Relaxed structures from a DFT study of interstitial Al at the C core of the 90° Shockley partial in SiC (F-43m)

They can include metastable forms and reference structures, such as a clean host or a free molecule. Learned potentials proposed many of the starting structures, and made any amorphous part.

The defect in the dipole's cell (AlC288Si288, charge +3), relaxed in r2SCAN:
577
Lattice="15.0888 -15.1411 0.0158 16.9147 15.1411 -0.0209 0 0 12.3218" pbc="T T T"
Si 17.463 -12.287 0.012
Si 13.846 -9.777 0.009
C 8.447 -7.873 0.015
C 13.824 -7.884 0.007
Si 15.61 -7.259 0.007
C 15.641 -5.368 0.007
C 20.927 -5.386 0.009
Si 22.7 -4.809 0.028
Si 6.602 -4.687 0.012
Si 17.423 -4.749 0.007
C 17.523 -2.855 0.005
C 22.751 -2.902 0.033
C 27.851 -2.92 0.01
C 6.525 -2.802 0.006
C 12.193 -2.823 0.001
Si 19.306 -2.262 0.006
Si 2.877 -2.194 0.011
Si 14.026 -2.2 0.005
C 2.617 -0.309 0.032
C 14.288 -0.315 0.005
Si 21.339 0.177 0.05
Si 0.817 0.321 0.004
Si 6.052 0.361 0.017
C 16.276 2.209 0
C 27.265 2.153 0.002
Si 18.059 2.849 0.003
Si 29.063 2.834 -0.008
Si 12.822 2.898 0.002
C 18.154 4.732 0.001
C 23.552 4.722 0.037
C 12.869 4.764 0.007
Si 14.627 5.378 0.004
Si 19.937 5.37 0.011
Si 25.376 5.36 0.009
C 9.342 7.241 -0.001
C 14.638 7.255 0.007
C 19.968 7.255 0.003
Si 11.105 7.847 0.02
Si 16.399 7.889 0.001
Si 21.753 7.903 0.009
C 11.083 9.717 0.048
C 16.365 9.774 -0.004
C 21.731 9.793 -0.004
Si 12.834 10.347 0.008
Si 18.129 10.411 -0.007
C 18.032 12.298 -0.015
Si 14.482 12.901 -0.016
Si 10.911 0.501 0.139
Si 24.526 -2.346 0.18
Si 23.616 2.867 0.174
C 25.069 -0.503 0.629
Si 8.812 0.505 1.167
C 26.602 -0.496 1.323
C 9.411 -2.731 1.449
C 13.054 -12.937 1.545
Si 14.823 -12.295 1.549
C 14.741 -10.407 1.548
C 20.033 -10.369 1.531
Si 16.511 -9.774 1.548
C 11.133 -7.883 1.547
C 16.492 -7.887 1.546
C 21.778 -7.885 1.54
Si 12.936 -7.251 1.549
Si 18.262 -7.26 1.546
C 12.966 -5.352 1.548
C 18.289 -5.375 1.546
C 7.551 -5.294 1.547
Si 9.37 -4.655 1.509
Si 14.769 -4.733 1.549
C 20.142 -2.881 1.547
Si 11.335 -2.15 1.528
Si 16.68 -2.214 1.547
C 22.163 -0.409 1.526
C 16.917 -0.322 1.534
Si 18.712 0.305 1.532
Si 30.188 0.311 1.515
C 3.262 2.227 1.533
C 13.648 2.219 1.543
C 18.966 2.192 1.524
C 8.45 2.318 1.467
Si 4.985 2.901 1.517
Si 10.2 2.945 1.526
Si 15.418 2.851 1.544
C 15.496 4.736 1.544
C 20.853 4.701 1.534
C 26.25 4.672 1.538
C 10.221 4.794 1.54
Si 6.699 5.396 1.509
Si 11.989 5.379 1.546
Si 17.268 5.373 1.544
C 17.292 7.259 1.541
Si 13.749 7.87 1.549
Si 19.068 7.897 1.542
C 19.042 9.787 1.536
Si 15.466 10.393 1.538
Si 20.821 10.437 1.536
C 15.374 12.279 1.525
Si 17.115 12.929 1.524
C 16.892 14.82 1.519
Si 11.147 -9.794 1.553
Si 23.548 -7.304 1.552
Si 7.549 -7.217 1.562
C 23.545 -5.449 1.562
Si 20.061 -4.774 1.552
Si 25.296 -4.849 1.629
C 3.826 -2.812 1.555
C 14.873 -2.839 1.551
Si 21.914 -2.314 1.575
Si 26.976 -2.338 1.56
Si 5.612 -2.141 1.568
C 5.338 -0.257 1.614
C 11.755 -0.3 1.591
Si 3.484 0.343 1.564
Si 13.493 0.328 1.561
Si 26.305 2.744 1.562
Si 20.78 2.812 1.563
Si 22.65 5.361 1.585
C 11.99 7.244 1.558
C 22.666 7.263 1.551
C 13.716 9.748 1.55
C 25.267 -2.997 1.719
C 24.399 2.114 1.68
Si 23.919 0.231 1.887
C 9.092 -0.277 2.893
Si 8.601 -2.102 3.022
C 29.283 -0.337 3.012
Si 21.322 0.259 3.049
Si 27.422 0.264 2.971
Si 7.579 2.944 3.016
C 7.582 4.8 3.044
C 15.717 -12.928 3.088
Si 17.47 -12.288 3.092
C 12.056 -10.42 3.088
C 17.397 -10.404 3.087
Si 13.844 -9.78 3.088
Si 19.153 -9.766 3.082
C 8.444 -7.88 3.095
C 13.826 -7.887 3.086
C 19.133 -7.892 3.084
Si 15.611 -7.259 3.086
Si 20.896 -7.285 3.083
Si 10.243 -7.223 3.084
C 15.645 -5.368 3.086
C 20.905 -5.423 3.088
C 10.258 -5.301 3.071
Si 22.67 -4.863 3.098
Si 12.082 -4.702 3.088
Si 17.427 -4.744 3.086
Si 6.654 -4.629 3.094
C 22.68 -3.031 3.099
C 17.53 -2.852 3.084
C 27.852 -2.905 3.104
C 12.163 -2.805 3.098
C 6.647 -2.668 3.092
Si 2.87 -2.196 3.089
Si 14.016 -2.193 3.094
Si 19.312 -2.238 3.086
C 2.626 -0.307 3.087
C 14.29 -0.308 3.115
C 19.537 -0.342 3.064
Si 0.83 0.322 3.071
Si 10.862 0.347 3.092
Si 16.086 0.322 3.095
C 21.665 2.148 3.093
C 11.016 2.237 3.061
C 16.288 2.21 3.079
C 27.255 2.164 3.067
C 5.824 2.351 3.069
Si 18.079 2.845 3.08
Si 29.05 2.824 3.062
Si 12.788 2.855 3.078
C 12.848 4.735 3.085
C 18.161 4.733 3.078
C 23.548 4.687 3.128
Si 25.361 5.343 3.088
Si 9.344 5.394 3.075
Si 14.616 5.363 3.084
Si 19.95 5.363 3.085
C 14.631 7.244 3.086
C 9.341 7.25 3.084
C 19.98 7.262 3.077
Si 11.109 7.842 3.104
Si 16.395 7.883 3.082
Si 21.769 7.92 3.087
C 11.093 9.699 3.131
C 16.362 9.769 3.077
C 21.763 9.833 3.075
Si 12.832 10.352 3.096
Si 18.126 10.408 3.074
C 18.028 12.295 3.065
Si 14.473 12.913 3.057
Si 6.015 0.501 3.216
Si 23.539 2.772 3.202
Si 24.361 -2.359 3.27
C 23.842 -0.512 3.731
Si 8.107 0.51 4.252
C 22.308 -0.511 4.411
C 26.737 -0.379 4.549
C 13.046 -12.939 4.621
Si 14.82 -12.3 4.627
C 14.739 -10.41 4.628
C 20.031 -10.366 4.631
Si 11.161 -9.773 4.628
Si 16.51 -9.776 4.628
C 11.143 -7.87 4.622
C 16.49 -7.889 4.627
C 21.78 -7.884 4.623
Si 18.26 -7.262 4.624
Si 23.549 -7.294 4.64
Si 7.547 -7.22 4.635
Si 12.941 -7.245 4.625
C 12.973 -5.351 4.623
C 18.287 -5.379 4.626
C 23.548 -5.435 4.647
C 7.55 -5.298 4.632
Si 20.058 -4.78 4.626
Si 9.367 -4.658 4.623
Si 14.774 -4.732 4.625
C 20.135 -2.898 4.624
C 3.808 -2.83 4.623
C 14.883 -2.842 4.626
C 9.403 -2.733 4.62
Si 21.903 -2.345 4.616
Si 26.967 -2.277 4.633
Si 16.688 -2.21 4.624
Si 5.577 -2.142 4.628
C 16.933 -0.321 4.625
Si 3.421 0.335 4.647
Si 13.427 0.34 4.65
Si 18.725 0.31 4.608
Si 30.165 0.309 4.571
C 3.255 2.228 4.622
C 13.639 2.221 4.623
C 18.951 2.201 4.618
C 8.44 2.32 4.551
Si 15.419 2.848 4.619
Si 20.766 2.826 4.619
Si 26.355 2.818 4.632
Si 4.981 2.907 4.621
Si 10.194 2.9 4.599
C 15.495 4.734 4.623
C 20.843 4.719 4.626
C 26.285 4.716 4.619
C 10.217 4.767 4.611
Si 6.7 5.394 4.595
Si 11.983 5.368 4.628
Si 17.27 5.368 4.62
Si 22.646 5.359 4.643
C 11.989 7.236 4.64
C 17.291 7.254 4.62
C 22.665 7.266 4.628
Si 13.748 7.865 4.628
Si 19.068 7.888 4.619
C 13.719 9.741 4.629
C 19.039 9.778 4.613
Si 15.465 10.395 4.616
Si 20.815 10.429 4.613
C 15.372 12.285 4.603
Si 17.115 12.931 4.602
C 16.892 14.823 4.584
Si 25.304 -4.834 4.685
C 25.281 -2.974 4.741
Si 11.293 -2.152 4.652
C 5.164 -0.283 4.682
C 11.573 -0.269 4.696
C 24.565 2.145 4.734
Si 25 0.26 4.944
C 7.826 -0.284 5.962
Si 21.503 0.251 6.029
Si 8.32 -2.134 6.093
C 19.631 -0.343 6.105
C 29.365 -0.34 6.125
Si 27.581 0.263 6.078
C 21.7 2.151 6.135
C 5.875 2.255 6.145
Si 29.063 2.836 6.149
Si 7.589 2.932 6.103
C 7.581 4.788 6.13
Si 9.345 5.382 6.15
C 18.033 12.297 6.146
Si 14.478 12.905 6.143
C 15.711 -12.928 6.171
Si 17.463 -12.287 6.173
C 12.061 -10.412 6.168
C 17.397 -10.399 6.169
Si 13.847 -9.775 6.169
Si 19.151 -9.748 6.164
C 8.446 -7.875 6.175
C 13.827 -7.882 6.167
C 19.138 -7.872 6.165
Si 15.612 -7.256 6.167
Si 20.907 -7.265 6.163
Si 10.249 -7.231 6.162
C 15.645 -5.364 6.167
C 20.929 -5.386 6.169
C 10.274 -5.325 6.151
Si 22.701 -4.804 6.183
Si 6.602 -4.687 6.17
Si 12.092 -4.712 6.162
Si 17.429 -4.742 6.165
C 22.757 -2.91 6.184
C 27.848 -2.917 6.169
C 6.525 -2.801 6.167
C 12.194 -2.822 6.162
C 17.536 -2.848 6.164
Si 2.877 -2.193 6.172
Si 14.027 -2.198 6.164
Si 19.327 -2.233 6.152
C 2.617 -0.309 6.193
C 14.289 -0.314 6.165
Si 0.817 0.321 6.165
Si 16.077 0.321 6.151
Si 6.052 0.361 6.178
C 16.282 2.21 6.162
C 27.28 2.161 6.158
C 11.073 2.346 6.154
Si 18.074 2.846 6.153
Si 23.55 2.778 6.189
Si 12.822 2.899 6.162
C 18.156 4.732 6.163
C 23.553 4.693 6.182
C 12.869 4.765 6.168
Si 25.363 5.349 6.157
Si 14.627 5.378 6.164
Si 19.944 5.36 6.161
C 9.342 7.24 6.161
C 14.638 7.255 6.167
C 19.97 7.251 6.164
Si 11.106 7.847 6.182
Si 16.4 7.889 6.161
Si 21.753 7.905 6.16
C 11.084 9.715 6.21
C 16.365 9.774 6.157
C 21.731 9.796 6.155
Si 12.832 10.351 6.167
Si 18.129 10.41 6.153
Si 24.525 -2.333 6.326
Si 10.911 0.502 6.3
C 25.061 -0.5 6.761
Si 8.813 0.505 7.328
C 26.593 -0.492 7.474
C 9.411 -2.73 7.61
C 22.176 -0.395 7.631
Si 18.726 0.304 7.642
C 8.45 2.318 7.628
C 13.055 -12.936 7.706
Si 14.824 -12.295 7.711
C 14.741 -10.407 7.709
C 20.033 -10.369 7.692
Si 11.151 -9.791 7.707
Si 16.512 -9.774 7.708
C 11.135 -7.881 7.707
C 16.493 -7.886 7.707
C 21.778 -7.884 7.701
Si 18.263 -7.259 7.706
Si 23.548 -7.302 7.713
Si 7.551 -7.212 7.714
Si 12.938 -7.249 7.708
C 12.968 -5.351 7.709
C 18.291 -5.373 7.706
C 23.544 -5.446 7.723
C 7.552 -5.291 7.707
Si 20.063 -4.771 7.706
Si 9.371 -4.653 7.668
Si 14.771 -4.732 7.707
C 20.146 -2.877 7.703
C 3.826 -2.812 7.716
C 14.876 -2.838 7.71
Si 21.919 -2.307 7.703
Si 26.975 -2.333 7.713
Si 16.684 -2.212 7.699
Si 5.612 -2.141 7.729
Si 11.336 -2.149 7.688
C 16.924 -0.321 7.686
Si 3.484 0.343 7.725
Si 13.494 0.329 7.72
Si 30.185 0.311 7.669
C 3.262 2.228 7.694
C 13.649 2.22 7.703
C 18.97 2.192 7.696
Si 26.315 2.749 7.69
Si 20.786 2.81 7.662
Si 4.985 2.901 7.678
Si 10.2 2.945 7.687
Si 15.418 2.852 7.701
C 15.497 4.736 7.704
C 20.856 4.703 7.709
C 26.254 4.677 7.694
C 10.222 4.795 7.701
Si 6.699 5.396 7.67
Si 11.989 5.379 7.707
Si 17.268 5.373 7.7
Si 22.648 5.375 7.695
C 11.991 7.244 7.719
C 17.292 7.259 7.702
C 22.667 7.271 7.703
Si 13.749 7.87 7.708
Si 19.068 7.897 7.699
C 13.717 9.748 7.71
C 19.043 9.787 7.696
Si 15.467 10.393 7.697
Si 20.821 10.438 7.695
C 15.374 12.279 7.684
Si 17.115 12.93 7.684
C 16.89 14.82 7.679
Si 25.296 -4.849 7.786
C 5.338 -0.257 7.775
C 11.755 -0.299 7.751
C 24.41 2.122 7.779
C 25.265 -2.993 7.874
Si 23.922 0.245 7.988
C 9.092 -0.277 9.055
Si 21.243 0.177 9.083
Si 27.426 0.259 9.109
C 15.717 -12.927 9.25
C 12.054 -10.422 9.248
C 17.398 -10.404 9.248
Si 13.845 -9.78 9.248
Si 19.153 -9.765 9.243
C 13.825 -7.888 9.247
C 19.134 -7.89 9.245
Si 15.61 -7.26 9.247
Si 20.897 -7.284 9.243
Si 10.25 -7.215 9.243
C 15.643 -5.369 9.246
C 20.905 -5.417 9.249
C 10.261 -5.297 9.232
Si 12.084 -4.7 9.248
Si 17.425 -4.749 9.245
C 17.524 -2.856 9.243
Si 19.302 -2.259 9.236
Si 2.87 -2.196 9.249
Si 8.602 -2.101 9.182
C 19.501 -0.357 9.213
C 2.625 -0.307 9.248
C 29.284 -0.337 9.169
Si 0.829 0.322 9.23
Si 16.087 0.322 9.245
C 11.016 2.237 9.222
C 16.284 2.21 9.239
C 27.243 2.16 9.22
C 5.824 2.351 9.23
Si 18.067 2.848 9.226
Si 29.053 2.824 9.22
Si 7.579 2.945 9.177
Si 12.787 2.855 9.238
Si 23.621 2.943 9.19
C 12.848 4.735 9.246
C 18.16 4.734 9.239
C 7.582 4.8 9.205
Si 9.344 5.395 9.236
Si 14.615 5.363 9.244
Si 19.945 5.374 9.235
Si 25.391 5.374 9.236
C 14.631 7.244 9.247
C 9.34 7.252 9.245
C 19.979 7.266 9.24
Si 16.395 7.884 9.242
Si 21.769 7.921 9.242
C 16.362 9.769 9.238
C 21.764 9.833 9.236
Si 18.126 10.408 9.234
C 18.028 12.295 9.225
Si 14.475 12.912 9.215
Si 17.47 -12.288 9.254
C 8.451 -7.865 9.255
Si 22.67 -4.861 9.255
Si 6.654 -4.628 9.254
C 22.676 -3.013 9.256
C 27.853 -2.906 9.26
C 12.165 -2.804 9.258
C 6.647 -2.668 9.253
Si 14.017 -2.192 9.252
C 14.292 -0.308 9.274
Si 10.862 0.347 9.253
C 21.682 2.139 9.282
C 23.558 4.763 9.27
Si 11.109 7.842 9.265
C 11.093 9.7 9.292
Si 12.833 10.35 9.254
Si 24.367 -2.38 9.416
Si 6.015 0.501 9.377
C 23.851 -0.484 9.904
Si 8.106 0.51 10.412
C 22.243 -0.539 10.545
C 26.775 -0.394 10.707
Si 30.166 0.308 10.73
Al 22.788 1.291 10.717
C 8.44 2.32 10.712
C 16.892 14.823 10.744
C 13.041 -12.94 10.782
Si 14.819 -12.3 10.788
C 14.737 -10.411 10.789
C 20.032 -10.365 10.792
Si 11.166 -9.774 10.789
Si 16.509 -9.777 10.789
C 11.141 -7.873 10.783
C 16.489 -7.89 10.788
C 21.78 -7.882 10.784
Si 18.259 -7.265 10.785
Si 23.549 -7.293 10.8
Si 7.55 -7.215 10.797
Si 12.942 -7.247 10.786
C 12.971 -5.353 10.783
C 18.283 -5.381 10.787
C 23.546 -5.428 10.808
C 7.551 -5.297 10.793
Si 20.054 -4.789 10.788
Si 25.304 -4.836 10.845
Si 9.368 -4.656 10.784
Si 14.772 -4.734 10.786
C 20.123 -2.899 10.788
C 3.808 -2.831 10.784
C 14.88 -2.843 10.786
C 9.403 -2.733 10.781
Si 21.891 -2.388 10.79
Si 26.981 -2.298 10.793
Si 11.293 -2.152 10.813
Si 16.682 -2.215 10.784
Si 5.577 -2.142 10.79
C 5.164 -0.283 10.843
C 16.926 -0.323 10.784
Si 3.421 0.335 10.807
Si 13.428 0.339 10.81
Si 18.701 0.307 10.763
C 3.255 2.228 10.783
C 13.637 2.221 10.783
C 18.934 2.199 10.777
Si 15.415 2.848 10.779
Si 26.388 2.815 10.789
Si 4.981 2.907 10.782
Si 10.194 2.9 10.76
Si 20.691 2.872 10.778
C 15.494 4.734 10.783
C 20.84 4.73 10.788
C 26.274 4.708 10.779
C 10.217 4.767 10.771
Si 6.701 5.394 10.756
Si 11.983 5.368 10.788
Si 17.267 5.37 10.78
Si 22.643 5.376 10.813
C 11.989 7.236 10.801
C 17.291 7.255 10.781
C 22.665 7.268 10.791
Si 13.749 7.864 10.789
Si 19.066 7.892 10.781
C 13.719 9.74 10.789
C 19.038 9.78 10.774
Si 15.466 10.394 10.777
Si 20.815 10.428 10.774
C 15.372 12.285 10.763
Si 17.116 12.931 10.762
C 25.278 -2.964 10.9
C 11.574 -0.269 10.856
C 24.528 2.16 10.925
Si 25.092 0.177 11.161
C 7.826 -0.284 12.122
C 15.711 -12.928 12.331
C 12.056 -10.415 12.331
C 17.397 -10.4 12.33
Si 19.151 -9.749 12.325
C 19.138 -7.873 12.326
Si 20.907 -7.267 12.325
Si 10.251 -7.23 12.326
C 10.273 -5.325 12.312
Si 12.092 -4.713 12.324
Si 8.32 -2.134 12.255
C 19.566 -0.362 12.282
C 29.374 -0.342 12.289
Si 16.074 0.321 12.317
Si 27.602 0.257 12.259
C 21.707 2.11 12.256
C 5.876 2.255 12.306
C 11.073 2.346 12.316
Si 7.589 2.932 12.264
C 7.581 4.789 12.29
Si 9.345 5.382 12.31
